Relaxed structures from a DFT study of vanadium on Ti's site in free-standing monolayer TiS3

They can include metastable forms and reference structures, such as a clean host or a free molecule. Learned potentials proposed many of the starting structures, and made any amorphous part.

A slab (S144Ti47V, charge +1), relaxed in HSE06:
192
Lattice="20.373 0 0 0 20.0266 0 0 0 22" pbc="T T F"
S 0 1.49 8.162
S 3.401 1.482 8.191
S 6.795 1.484 8.202
S 10.186 1.48 8.212
S 13.577 1.484 8.202
S 16.971 1.481 8.191
S 0 3.513 8.212
S 3.397 3.506 8.195
S 6.795 3.508 8.207
S 10.186 3.504 8.212
S 13.578 3.508 8.207
S 16.976 3.505 8.194
S 0 6.492 8.212
S 3.392 6.488 8.216
S 6.789 6.49 8.21
S 10.186 6.489 8.209
S 13.584 6.49 8.209
S 16.981 6.487 8.216
S 0 8.515 8.219
S 3.392 8.511 8.213
S 6.789 8.513 8.211
S 10.186 8.513 8.209
S 13.584 8.513 8.211
S 16.981 8.511 8.213
S 0 11.493 8.219
S 3.392 11.498 8.212
S 6.789 11.495 8.21
S 10.187 11.496 8.209
S 13.584 11.495 8.21
S 16.981 11.497 8.212
S 0 13.516 8.211
S 3.392 13.521 8.215
S 6.789 13.519 8.208
S 10.187 13.52 8.208
S 13.585 13.518 8.208
S 16.982 13.521 8.215
S 0 16.496 8.21
S 3.396 16.505 8.192
S 6.795 16.501 8.206
S 10.186 16.505 8.21
S 13.577 16.501 8.206
S 16.976 16.504 8.193
S 0.001 18.519 8.16
S 3.402 18.529 8.191
S 6.797 18.525 8.201
S 10.187 18.529 8.211
S 13.577 18.525 8.201
S 16.972 18.528 8.191
Ti 1.704 2.488 9.668
Ti 5.101 2.496 9.683
Ti 8.491 2.493 9.696
Ti 11.882 2.493 9.696
Ti 15.272 2.495 9.682
Ti 18.669 2.487 9.668
Ti 1.697 7.501 9.7
Ti 5.094 7.501 9.696
Ti 8.489 7.501 9.694
Ti 11.884 7.501 9.694
Ti 15.279 7.501 9.696
Ti 18.676 7.501 9.7
Ti 1.697 12.508 9.699
Ti 5.094 12.508 9.695
Ti 8.489 12.507 9.693
Ti 11.884 12.507 9.693
Ti 15.279 12.507 9.695
Ti 18.676 12.507 9.699
Ti 1.703 17.522 9.667
Ti 5.101 17.514 9.681
Ti 8.491 17.516 9.695
Ti 11.882 17.515 9.695
Ti 15.272 17.513 9.681
Ti 18.67 17.521 9.666
S 1.688 4.976 10.597
S 5.091 4.991 10.588
S 8.488 4.993 10.59
S 11.884 4.992 10.59
S 15.282 4.991 10.588
S 18.685 4.976 10.597
S 1.696 10.005 10.597
S 5.091 10.004 10.592
S 8.488 10.004 10.59
S 11.885 10.004 10.59
S 15.282 10.004 10.592
S 18.677 10.004 10.597
S 1.688 15.033 10.596
S 5.091 15.018 10.587
S 8.489 15.016 10.589
S 11.885 15.016 10.589
S 15.282 15.018 10.587
S 18.685 15.032 10.596
S 1.647 20.018 10.555
S 5.081 20.018 10.568
S 8.481 20.018 10.593
S 11.891 20.017 10.593
S 15.291 20.017 10.569
S 18.725 20.017 10.556
S 0 2.424 11.43
S 3.392 2.481 11.434
S 16.981 2.481 11.433
S 3.392 17.528 11.432
S 6.786 17.523 11.449
S 13.587 17.522 11.449
S 16.982 17.527 11.432
S 0 17.584 11.428
S 6.785 2.486 11.451
S 10.186 2.488 11.456
S 13.587 2.486 11.45
S 0 7.493 11.461
S 3.394 7.494 11.455
S 6.791 7.498 11.452
S 10.186 7.499 11.452
S 13.582 7.497 11.452
S 16.979 7.494 11.454
S 0 12.516 11.46
S 3.394 12.515 11.454
S 6.791 12.511 11.452
S 10.187 12.51 11.451
S 13.583 12.511 11.451
S 16.979 12.515 11.454
S 10.187 17.521 11.455
V 0.001 20.017 12.236
Ti 3.399 4.996 12.347
Ti 6.794 4.998 12.347
Ti 10.186 4.999 12.348
Ti 13.579 4.998 12.346
Ti 16.974 4.996 12.346
Ti 6.792 10.005 12.348
Ti 10.187 10.004 12.347
Ti 13.581 10.004 12.348
Ti 3.399 15.013 12.345
Ti 6.794 15.011 12.345
Ti 10.187 15.01 12.347
Ti 13.579 15.01 12.345
Ti 16.974 15.012 12.345
Ti 3.4 20.018 12.303
Ti 6.787 20.018 12.346
Ti 13.586 20.017 12.346
Ti 16.974 20.017 12.302
Ti 0 5.009 12.36
Ti 0 10.005 12.356
Ti 3.397 10.005 12.352
Ti 16.976 10.004 12.352
Ti 0 15 12.359
Ti 10.187 20.017 12.352
S 1.611 0.993 13.719
S 18.762 0.993 13.718
S 1.61 19.015 13.718
S 18.762 19.015 13.719
S 5.044 1.003 13.821
S 8.474 1.003 13.833
S 11.899 1.003 13.833
S 15.33 1.003 13.82
S 1.698 3.985 13.84
S 5.094 3.984 13.831
S 8.488 3.986 13.833
S 11.884 3.986 13.832
S 15.278 3.983 13.83
S 18.673 3.986 13.84
S 1.703 6.009 13.837
S 5.092 6.008 13.831
S 8.488 6.01 13.832
S 11.886 6.009 13.832
S 15.282 6.007 13.83
S 18.671 6.009 13.837
S 1.699 8.993 13.838
S 5.094 8.993 13.835
S 8.489 8.993 13.832
S 11.884 8.993 13.832
S 15.279 8.993 13.834
S 18.674 8.993 13.839
S 1.699 11.016 13.839
S 5.094 11.017 13.834
S 8.489 11.017 13.832
S 11.884 11.016 13.832
S 15.279 11.016 13.834
S 18.674 11.016 13.838
S 1.703 14 13.834
S 5.092 14.002 13.829
S 8.488 13.999 13.831
S 11.886 13.999 13.831
S 15.282 14.001 13.829
S 18.671 14 13.835
S 1.699 16.023 13.84
S 5.094 16.025 13.829
S 8.489 16.023 13.831
S 11.884 16.023 13.831
S 15.279 16.025 13.829
S 18.674 16.023 13.839
S 5.043 19.005 13.819
S 8.474 19.005 13.832
S 11.898 19.005 13.832
S 15.328 19.004 13.819

A slab (S144Ti47V, net moment 1 μB), relaxed in HSE06:
192
Lattice="20.373 0 0 0 20.0266 0 0 0 22" pbc="T T F"
S -0.001 1.479 8.175
S 3.401 1.48 8.187
S 6.794 1.481 8.198
S 10.186 1.48 8.204
S 13.579 1.481 8.198
S 16.971 1.479 8.189
S 0.001 3.504 8.195
S 3.398 3.506 8.191
S 6.795 3.506 8.199
S 10.187 3.504 8.202
S 13.58 3.506 8.199
S 16.977 3.504 8.19
S 0 6.488 8.198
S 3.394 6.487 8.2
S 6.79 6.488 8.199
S 10.186 6.487 8.199
S 13.583 6.488 8.199
S 16.979 6.486 8.201
S 0 8.513 8.203
S 3.393 8.512 8.201
S 6.79 8.513 8.2
S 10.186 8.512 8.199
S 13.583 8.513 8.199
S 16.98 8.511 8.2
S 0 11.495 8.202
S 3.393 11.498 8.199
S 6.79 11.496 8.199
S 10.186 11.496 8.199
S 13.583 11.495 8.199
S 16.98 11.497 8.2
S 0 13.52 8.197
S 3.394 13.523 8.201
S 6.79 13.52 8.198
S 10.187 13.521 8.199
S 13.583 13.52 8.198
S 16.979 13.521 8.2
S 0 16.505 8.193
S 3.397 16.506 8.188
S 6.794 16.503 8.199
S 10.186 16.505 8.202
S 13.578 16.503 8.199
S 16.975 16.504 8.189
S 0.001 18.53 8.174
S 3.402 18.531 8.189
S 6.795 18.528 8.197
S 10.187 18.529 8.203
S 13.58 18.527 8.198
S 16.972 18.529 8.188
Ti 1.699 2.48 9.669
Ti 5.094 2.493 9.681
Ti 8.489 2.493 9.689
Ti 11.884 2.492 9.689
Ti 15.279 2.493 9.681
Ti 18.675 2.48 9.669
Ti 1.696 7.498 9.687
Ti 5.092 7.5 9.686
Ti 8.488 7.5 9.685
Ti 11.885 7.5 9.685
Ti 15.281 7.499 9.686
Ti 18.677 7.498 9.687
Ti 1.696 12.511 9.687
Ti 5.092 12.509 9.685
Ti 8.488 12.509 9.685
Ti 11.885 12.508 9.685
Ti 15.281 12.509 9.685
Ti 18.677 12.51 9.687
Ti 1.698 17.529 9.668
Ti 5.094 17.516 9.68
Ti 8.489 17.517 9.688
Ti 11.884 17.516 9.688
Ti 15.279 17.516 9.681
Ti 18.675 17.528 9.667
S 1.692 4.987 10.58
S 5.092 4.996 10.578
S 8.489 4.997 10.581
S 11.884 4.997 10.581
S 15.281 4.996 10.578
S 18.681 4.987 10.579
S 1.696 10.005 10.582
S 5.092 10.004 10.58
S 8.488 10.004 10.579
S 11.885 10.004 10.579
S 15.281 10.004 10.58
S 18.676 10.004 10.582
S 1.692 15.022 10.578
S 5.092 15.013 10.577
S 8.489 15.012 10.58
S 11.884 15.012 10.58
S 15.281 15.013 10.577
S 18.681 15.021 10.578
S 1.704 20.018 10.562
S 5.1 20.018 10.575
S 8.488 20.018 10.587
S 11.885 20.018 10.587
S 15.273 20.018 10.575
S 18.67 20.017 10.562
S 0 2.449 11.43
S 3.39 2.492 11.431
S 6.788 2.494 11.442
S 10.187 2.494 11.445
S 13.586 2.493 11.442
S 16.983 2.492 11.431
S 0 7.497 11.444
S 3.394 7.498 11.442
S 6.79 7.5 11.441
S 10.186 7.501 11.441
S 13.583 7.5 11.441
S 16.979 7.498 11.442
S 0 12.512 11.444
S 3.394 12.511 11.441
S 6.79 12.509 11.441
S 10.186 12.508 11.441
S 13.583 12.508 11.441
S 16.979 12.511 11.441
S 3.391 17.517 11.43
S 6.788 17.515 11.441
S 10.187 17.515 11.444
S 13.586 17.515 11.441
S 16.984 17.516 11.43
S 0 17.56 11.428
Ti 0 4.991 12.338
Ti 3.394 4.992 12.332
Ti 6.79 4.996 12.335
Ti 10.187 4.997 12.337
Ti 13.583 4.996 12.335
Ti 16.979 4.992 12.332
Ti 0 10.004 12.338
Ti 3.395 10.005 12.336
Ti 6.791 10.005 12.335
Ti 10.186 10.004 12.335
Ti 13.582 10.004 12.335
Ti 16.978 10.004 12.336
Ti 0 15.018 12.336
Ti 3.394 15.018 12.331
Ti 6.79 15.013 12.334
Ti 10.187 15.012 12.336
Ti 13.583 15.013 12.334
Ti 16.979 15.016 12.331
V 0.001 20.017 12.291
Ti 3.375 20.019 12.312
Ti 6.781 20.018 12.339
Ti 10.187 20.018 12.342
Ti 13.593 20.017 12.339
Ti 17 20.017 12.312
S 1.65 0.992 13.781
S 5.069 1.003 13.818
S 8.483 1.003 13.826
S 11.892 1.003 13.826
S 15.306 1.003 13.817
S 18.724 0.994 13.778
S 1.698 3.979 13.823
S 5.093 3.982 13.82
S 8.488 3.985 13.823
S 11.884 3.984 13.822
S 15.279 3.981 13.82
S 18.673 3.98 13.824
S 1.698 6.004 13.82
S 5.09 6.007 13.819
S 8.488 6.01 13.822
S 11.887 6.009 13.822
S 15.285 6.006 13.82
S 18.677 6.005 13.819
S 1.698 8.992 13.823
S 5.093 8.992 13.822
S 8.488 8.992 13.821
S 11.884 8.992 13.821
S 15.28 8.992 13.822
S 18.675 8.992 13.824
S 1.698 11.017 13.824
S 5.093 11.017 13.821
S 8.489 11.017 13.821
S 11.884 11.017 13.821
S 15.28 11.017 13.822
S 18.675 11.017 13.823
S 1.697 14.004 13.817
S 5.089 14.003 13.819
S 8.487 14 13.822
S 11.886 13.999 13.821
S 15.284 14.002 13.819
S 18.677 14.004 13.818
S 1.698 16.029 13.824
S 5.093 16.028 13.818
S 8.488 16.024 13.821
S 11.885 16.024 13.822
S 15.28 16.027 13.818
S 18.674 16.029 13.822
S 1.65 19.014 13.777
S 5.068 19.006 13.816
S 8.482 19.005 13.826
S 11.89 19.005 13.825
S 15.304 19.005 13.816
S 18.723 19.015 13.78

A slab (S144Ti47V, charge -1, net moment 2 μB), relaxed in r2SCAN+rVV10:
192
Lattice="20.407 0 0 0 20.027 0 0 0 22" pbc="T T F"
S 17.013 1.496 7.948
S 16.995 16.469 7.944
S 16.99 18.505 7.924
S 0.015 1.476 7.976
S 3.405 1.466 8.014
S 6.801 1.477 7.991
S 10.208 1.482 7.967
S 13.612 1.482 7.96
S 0.013 3.513 7.986
S 3.398 3.502 7.998
S 6.794 3.513 7.99
S 10.197 3.517 7.973
S 13.598 3.517 7.961
S 17.003 3.531 7.959
S 0 6.482 7.99
S 3.395 6.477 8.002
S 6.791 6.484 7.994
S 10.194 6.485 7.985
S 13.601 6.483 7.982
S 17.008 6.483 7.985
S -0.001 8.518 7.998
S 3.393 8.513 7.996
S 6.791 8.52 7.996
S 10.194 8.52 7.987
S 13.601 8.518 7.982
S 17.008 8.518 7.989
S 0.006 11.491 7.99
S 3.398 11.494 8.003
S 6.79 11.497 7.995
S 10.191 11.488 7.986
S 13.599 11.481 7.978
S 17.01 11.477 7.985
S 0.001 13.528 7.994
S 3.396 13.53 7.996
S 6.792 13.532 7.998
S 10.195 13.523 7.984
S 13.601 13.517 7.977
S 17.007 13.512 7.977
S 0.018 16.502 7.963
S 3.401 16.507 8.014
S 6.784 16.507 7.996
S 10.189 16.492 7.974
S 13.59 16.487 7.954
S 0.01 18.539 7.98
S 3.397 18.543 8.003
S 6.784 18.542 8.004
S 10.19 18.528 7.97
S 13.592 18.523 7.954
Ti 15.3 17.504 9.448
Ti 18.692 17.51 9.432
Ti 1.693 2.475 9.505
Ti 5.097 2.49 9.504
Ti 8.505 2.495 9.479
Ti 11.908 2.495 9.468
Ti 15.312 2.498 9.459
Ti 18.709 2.49 9.459
Ti 1.695 7.495 9.503
Ti 5.091 7.498 9.502
Ti 8.494 7.501 9.492
Ti 11.9 7.5 9.484
Ti 15.305 7.498 9.484
Ti 18.709 7.495 9.494
Ti 1.698 12.514 9.502
Ti 5.092 12.517 9.504
Ti 8.494 12.511 9.493
Ti 11.899 12.504 9.482
Ti 15.304 12.499 9.478
Ti 18.708 12.505 9.489
Ti 1.7 17.537 9.503
Ti 5.085 17.532 9.519
Ti 8.494 17.518 9.484
Ti 11.899 17.511 9.466
S 15.288 20.013 10.337
S 18.614 20.015 10.259
S 1.693 0.003 10.421
S 1.691 4.984 10.391
S 5.091 4.998 10.394
S 8.495 5.001 10.381
S 11.898 5 10.37
S 15.302 4.998 10.367
S 18.709 4.991 10.378
S 1.697 10.004 10.391
S 5.094 10.008 10.391
S 8.495 10.006 10.385
S 11.899 10.002 10.378
S 15.303 9.999 10.378
S 18.707 10.002 10.386
S 1.698 15.023 10.39
S 5.093 15.022 10.396
S 8.497 15.011 10.381
S 11.9 15.005 10.366
S 15.302 15 10.358
S 18.709 15.003 10.365
S 5.103 20.023 10.414
S 8.529 20.018 10.365
S 11.912 20.015 10.354
S 10.214 2.498 11.237
S 13.614 2.497 11.227
S 17.012 2.493 11.226
S 13.601 7.5 11.247
S 13.602 12.502 11.244
S 17.001 12.502 11.246
S 10.211 17.508 11.239
S 13.611 17.505 11.222
S 17.004 17.501 11.209
S 20.377 17.514 11.234
S 20.401 2.447 11.268
S 3.403 2.506 11.275
S 6.815 2.5 11.251
S 3.393 7.501 11.267
S 6.797 7.503 11.261
S 10.2 7.502 11.252
S 17.002 7.496 11.253
S 20.401 7.495 11.264
S 3.394 12.517 11.27
S 6.798 12.512 11.263
S 10.201 12.506 11.251
S 20.404 12.511 11.262
S 3.385 17.539 11.289
S 6.808 17.514 11.261
V 20.228 19.909 11.988
Ti 10.198 4.992 12.139
Ti 13.603 4.989 12.132
Ti 17.005 4.98 12.134
Ti 10.199 10.004 12.145
Ti 13.601 10.001 12.141
Ti 17.004 9.999 12.145
Ti 10.204 15.014 12.138
Ti 13.606 15.012 12.126
Ti 17.006 15.012 12.123
Ti 20.404 15.03 12.15
Ti 6.828 20.009 12.128
Ti 10.233 20.008 12.124
Ti 13.64 20.015 12.112
Ti 17.041 20.01 12.097
Ti 3.389 0.086 12.248
Ti 3.38 4.976 12.169
Ti 6.79 4.991 12.153
Ti 20.404 4.96 12.161
Ti 3.394 10.007 12.157
Ti 6.795 10.007 12.153
Ti 20.405 10.001 12.155
Ti 6.798 15.024 12.154
Ti 3.39 15.051 12.165
S 18.831 0.942 13.613
S 8.614 1.006 13.624
S 11.973 1.003 13.621
S 15.373 0.998 13.623
S 18.666 3.946 13.642
S 8.486 3.974 13.649
S 11.888 3.971 13.636
S 15.28 3.965 13.632
S 1.695 6.002 13.635
S 8.511 6.01 13.645
S 11.913 6.006 13.639
S 15.312 6.001 13.636
S 11.898 8.984 13.644
S 15.297 8.983 13.646
S 18.696 8.974 13.644
S 1.696 11.034 13.646
S 11.904 11.02 13.645
S 15.302 11.019 13.644
S 8.498 14.001 13.648
S 11.903 13.997 13.635
S 15.3 13.998 13.63
S 18.69 13.986 13.621
S 8.521 16.037 13.645
S 11.917 16.032 13.632
S 15.311 16.033 13.623
S 1.697 16.094 13.643
S 11.898 18.999 13.629
S 15.279 18.996 13.614
S 18.626 18.958 13.602
S 1.517 19.279 13.624
S 5.341 1.034 13.67
S 1.665 3.945 13.672
S 5.078 3.975 13.669
S 5.102 6.012 13.651
S 18.707 5.982 13.654
S 1.693 8.997 13.672
S 5.096 8.993 13.661
S 8.498 8.988 13.65
S 5.1 11.029 13.653
S 8.504 11.023 13.65
S 18.701 11.01 13.661
S 5.086 14.022 13.663
S 1.681 14.051 13.673
S 18.701 16.021 13.656
S 5.119 16.058 13.655
S 8.49 19.005 13.653
S 5.056 19.053 13.703
S 2.243 1.106 14.076

A slab (S144Ti47V, charge -1), relaxed in r2SCAN+rVV10:
192
Lattice="20.407 0 0 0 20.027 0 0 0 22" pbc="T T F"
S -0.001 1.48 8.144
S 0 18.528 8.144
S 3.405 1.473 8.166
S 6.803 1.473 8.181
S 10.203 1.471 8.19
S 13.604 1.474 8.181
S 17.001 1.474 8.166
S 0.001 3.517 8.16
S 3.409 3.509 8.163
S 6.809 3.509 8.185
S 10.204 3.506 8.191
S 13.599 3.509 8.185
S 16.999 3.51 8.162
S 0 6.484 8.183
S 3.398 6.481 8.186
S 6.8 6.482 8.183
S 10.204 6.481 8.183
S 13.607 6.482 8.183
S 17.009 6.481 8.186
S 0 8.519 8.185
S 3.399 8.516 8.183
S 6.802 8.517 8.184
S 10.204 8.517 8.184
S 13.606 8.517 8.184
S 17.008 8.516 8.183
S 0 11.49 8.186
S 3.399 11.493 8.183
S 6.801 11.492 8.185
S 10.203 11.493 8.185
S 13.606 11.492 8.185
S 17.008 11.494 8.184
S 0 13.526 8.184
S 3.398 13.529 8.187
S 6.8 13.528 8.184
S 10.204 13.529 8.184
S 13.607 13.528 8.184
S 17.009 13.529 8.187
S 0 16.492 8.162
S 3.408 16.499 8.164
S 6.809 16.5 8.186
S 10.203 16.503 8.192
S 13.598 16.5 8.186
S 16.999 16.499 8.164
S 3.405 18.535 8.167
S 6.803 18.535 8.182
S 10.204 18.538 8.191
S 13.604 18.535 8.182
S 17.002 18.535 8.166
Ti 1.699 2.486 9.654
Ti 5.099 2.489 9.678
Ti 8.502 2.487 9.692
Ti 11.905 2.487 9.692
Ti 15.308 2.49 9.678
Ti 18.708 2.487 9.654
Ti 1.698 7.499 9.687
Ti 5.1 7.498 9.686
Ti 8.502 7.498 9.686
Ti 11.905 7.498 9.686
Ti 15.307 7.499 9.686
Ti 18.709 7.499 9.687
Ti 1.698 12.511 9.688
Ti 5.1 12.511 9.687
Ti 8.502 12.511 9.687
Ti 11.905 12.511 9.687
Ti 15.307 12.511 9.687
Ti 18.709 12.511 9.688
Ti 1.699 17.522 9.655
Ti 5.099 17.519 9.68
Ti 8.502 17.522 9.693
Ti 11.905 17.522 9.693
Ti 15.308 17.52 9.679
Ti 18.708 17.523 9.655
S 1.672 20.018 10.543
S 18.736 20.018 10.543
S 1.692 4.987 10.574
S 5.099 4.994 10.574
S 8.502 4.995 10.579
S 11.905 4.995 10.579
S 15.309 4.994 10.574
S 18.715 4.987 10.574
S 1.699 10.005 10.58
S 5.099 10.004 10.578
S 8.502 10.005 10.578
S 11.905 10.005 10.578
S 15.308 10.005 10.578
S 18.708 10.005 10.58
S 1.692 15.022 10.576
S 5.099 15.015 10.576
S 8.502 15.014 10.58
S 11.905 15.014 10.58
S 15.308 15.015 10.576
S 18.715 15.022 10.576
S 5.095 20.018 10.571
S 8.499 20.018 10.593
S 11.908 20.018 10.592
S 15.312 20.018 10.571
S 0 2.448 11.428
S 3.384 2.491 11.434
S 17.023 2.491 11.434
S 3.384 17.518 11.435
S 17.023 17.518 11.435
S 0 17.562 11.429
S 6.792 2.492 11.452
S 10.204 2.493 11.458
S 13.615 2.492 11.452
S 0 7.497 11.455
S 3.399 7.497 11.451
S 6.801 7.5 11.451
S 10.204 7.5 11.451
S 13.607 7.5 11.451
S 17.008 7.498 11.451
S 0 12.512 11.456
S 3.399 12.511 11.452
S 6.801 12.509 11.452
S 10.204 12.509 11.452
S 13.606 12.509 11.452
S 17.008 12.512 11.452
S 6.792 17.517 11.453
S 10.204 17.516 11.459
S 13.615 17.517 11.453
Ti 0 4.994 12.345
Ti 3.398 4.99 12.338
Ti 6.8 4.993 12.342
Ti 10.204 4.995 12.345
Ti 13.607 4.993 12.342
Ti 17.009 4.99 12.338
Ti 0 10.005 12.347
Ti 3.4 10.004 12.344
Ti 6.802 10.004 12.343
Ti 10.204 10.004 12.343
Ti 13.606 10.005 12.343
Ti 17.007 10.005 12.344
Ti 0 15.016 12.346
Ti 3.399 15.019 12.34
Ti 6.8 15.016 12.344
Ti 10.204 15.015 12.347
Ti 13.607 15.016 12.344
Ti 17.009 15.019 12.339
V 0 20.018 12.269
Ti 3.354 20.018 12.313
Ti 13.633 20.018 12.35
Ti 17.054 20.018 12.313
Ti 6.775 20.018 12.35
Ti 10.204 20.018 12.357
S 1.623 0.997 13.785
S 5.052 1.008 13.843
S 15.357 1.008 13.842
S 18.783 0.999 13.783
S 1.7 3.972 13.845
S 5.099 3.974 13.841
S 8.501 3.978 13.846
S 11.905 3.977 13.846
S 15.307 3.974 13.841
S 18.706 3.973 13.846
S 1.701 6.008 13.846
S 5.097 6.009 13.843
S 8.501 6.013 13.846
S 11.907 6.013 13.847
S 15.311 6.01 13.843
S 18.707 6.009 13.844
S 1.701 8.986 13.848
S 5.101 8.986 13.846
S 8.503 8.987 13.845
S 11.904 8.986 13.845
S 15.306 8.987 13.846
S 18.706 8.987 13.849
S 1.701 11.021 13.85
S 5.102 11.022 13.846
S 8.503 11.022 13.845
S 11.905 11.022 13.845
S 15.306 11.022 13.846
S 18.706 11.022 13.849
S 1.701 14 13.845
S 5.096 13.999 13.845
S 8.5 13.996 13.848
S 11.907 13.996 13.848
S 15.31 14 13.845
S 18.707 14.001 13.847
S 1.701 16.036 13.849
S 5.1 16.035 13.843
S 8.502 16.032 13.847
S 11.906 16.032 13.847
S 15.307 16.035 13.842
S 18.706 16.037 13.847
S 1.624 19.011 13.783
S 5.05 19.002 13.843
S 15.356 19.002 13.843
S 18.784 19.012 13.785
S 8.488 1.008 13.856
S 11.921 1.008 13.856
S 8.486 19.002 13.856
S 11.92 19.002 13.856

A slab (S144Ti47V, charge -1, net moment 2 μB), relaxed in r2SCAN+rVV10:
192
Lattice="20.407 0 0 0 20.027 0 0 0 22" pbc="T T F"
S -0.001 1.476 8.156
S 3.407 1.476 8.167
S 6.806 1.476 8.181
S 10.204 1.475 8.185
S 13.602 1.476 8.181
S 16.999 1.473 8.173
S 0.006 3.512 8.176
S 3.407 3.511 8.175
S 6.807 3.512 8.182
S 10.206 3.511 8.185
S 13.605 3.512 8.181
S 17.008 3.509 8.17
S 0.001 6.484 8.175
S 3.4 6.484 8.178
S 6.802 6.483 8.179
S 10.204 6.483 8.179
S 13.607 6.483 8.179
S 17.008 6.48 8.181
S 0.001 8.52 8.183
S 3.4 8.519 8.181
S 6.802 8.518 8.178
S 10.205 8.518 8.178
S 13.607 8.518 8.179
S 17.009 8.516 8.179
S -0.001 11.489 8.182
S 3.398 11.494 8.178
S 6.8 11.491 8.179
S 10.202 11.491 8.177
S 13.604 11.49 8.178
S 17.007 11.49 8.18
S -0.001 13.524 8.175
S 3.398 13.529 8.18
S 6.801 13.526 8.177
S 10.203 13.527 8.178
S 13.605 13.526 8.177
S 17.007 13.525 8.177
S 3.4 16.502 8.165
S 6.804 16.498 8.18
S 10.203 16.5 8.183
S 13.601 16.498 8.181
S 17 16.498 8.171
S 20.403 16.496 8.174
S 0.002 18.533 8.152
S 3.409 18.538 8.172
S 6.806 18.533 8.179
S 10.204 18.535 8.184
S 13.602 18.533 8.179
S 17.001 18.535 8.168
Ti 1.702 2.482 9.666
Ti 5.104 2.493 9.68
Ti 8.504 2.493 9.688
Ti 11.905 2.493 9.687
Ti 15.306 2.494 9.681
Ti 18.708 2.483 9.666
Ti 1.7 7.5 9.683
Ti 5.102 7.501 9.682
Ti 8.504 7.501 9.682
Ti 11.905 7.501 9.682
Ti 15.307 7.5 9.682
Ti 18.709 7.498 9.684
Ti 1.698 12.51 9.683
Ti 5.1 12.509 9.681
Ti 8.502 12.509 9.681
Ti 11.903 12.508 9.681
Ti 15.305 12.508 9.681
Ti 18.707 12.509 9.682
Ti 1.699 17.527 9.664
Ti 5.102 17.516 9.678
Ti 8.502 17.516 9.686
Ti 11.903 17.516 9.686
Ti 15.304 17.517 9.68
Ti 18.705 17.526 9.663
S 1.695 4.986 10.575
S 5.101 4.996 10.573
S 8.503 4.997 10.577
S 11.905 4.996 10.577
S 15.308 4.995 10.574
S 18.713 4.986 10.575
S 1.699 10.005 10.576
S 5.1 10.005 10.574
S 8.502 10.005 10.573
S 11.904 10.005 10.573
S 15.307 10.004 10.574
S 18.707 10.004 10.576
S 1.694 15.024 10.573
S 5.1 15.014 10.572
S 8.502 15.013 10.575
S 11.904 15.013 10.575
S 15.307 15.014 10.572
S 18.713 15.023 10.573
S 1.699 20.018 10.557
S 5.105 20.018 10.572
S 8.502 20.018 10.584
S 11.905 20.018 10.583
S 15.302 20.018 10.573
S 18.708 20.017 10.555
S 0.001 2.449 11.437
S 3.395 2.491 11.438
S 17.015 2.491 11.438
S 3.4 7.498 11.448
S 6.802 7.501 11.448
S 10.204 7.501 11.448
S 13.606 7.5 11.448
S 17.008 7.498 11.448
S -0.001 12.513 11.45
S 3.398 12.512 11.447
S 6.801 12.509 11.447
S 10.203 12.509 11.447
S 13.605 12.509 11.447
S 17.007 12.511 11.447
S 3.394 17.519 11.436
S 6.798 17.517 11.449
S 13.609 17.516 11.449
S 17.014 17.518 11.437
S -0.001 17.56 11.434
S 6.799 2.493 11.451
S 10.204 2.493 11.454
S 13.61 2.493 11.45
S 0.001 7.496 11.451
S 10.204 17.516 11.453
Ti 0.002 4.992 12.343
Ti 3.402 4.993 12.337
Ti 6.803 4.998 12.341
Ti 10.205 4.999 12.343
Ti 13.607 4.997 12.341
Ti 17.009 4.992 12.337
Ti 0 10.005 12.343
Ti 3.401 10.005 12.341
Ti 6.802 10.005 12.339
Ti 10.203 10.005 12.34
Ti 13.605 10.004 12.34
Ti 17.006 10.004 12.341
Ti -0.002 15.017 12.341
Ti 3.399 15.018 12.335
Ti 6.8 15.012 12.339
Ti 10.202 15.011 12.342
Ti 13.604 15.012 12.339
Ti 17.006 15.016 12.335
V 0 20.017 12.297
Ti 3.372 20.018 12.317
Ti 6.789 20.018 12.345
Ti 10.204 20.018 12.348
Ti 13.619 20.018 12.344
Ti 17.038 20.018 12.316
S 1.649 0.997 13.804
S 5.071 1.008 13.838
S 8.495 1.009 13.848
S 11.913 1.008 13.848
S 15.338 1.007 13.839
S 18.76 0.998 13.804
S 1.704 3.976 13.848
S 5.103 3.979 13.844
S 8.504 3.981 13.846
S 11.905 3.981 13.845
S 15.306 3.977 13.843
S 18.707 3.975 13.846
S 1.703 6.011 13.841
S 5.1 6.014 13.84
S 8.503 6.016 13.845
S 11.908 6.016 13.845
S 15.312 6.012 13.842
S 18.71 6.01 13.842
S 1.701 8.987 13.844
S 5.101 8.988 13.844
S 8.503 8.988 13.843
S 11.904 8.987 13.843
S 15.305 8.987 13.843
S 18.706 8.987 13.845
S 1.701 11.023 13.846
S 5.102 11.024 13.843
S 8.503 11.023 13.842
S 11.904 11.023 13.842
S 15.305 11.022 13.843
S 18.706 11.022 13.845
S 1.698 13.999 13.838
S 5.095 13.997 13.84
S 8.5 13.994 13.844
S 11.906 13.993 13.843
S 15.309 13.995 13.839
S 18.706 13.998 13.838
S 1.699 16.035 13.845
S 5.101 16.033 13.84
S 8.502 16.029 13.843
S 11.904 16.029 13.844
S 15.304 16.031 13.842
S 18.703 16.033 13.846
S 1.649 19.009 13.802
S 5.072 19.001 13.838
S 8.495 19 13.847
S 11.913 19 13.847
S 15.335 19 13.836
S 18.758 19.009 13.804
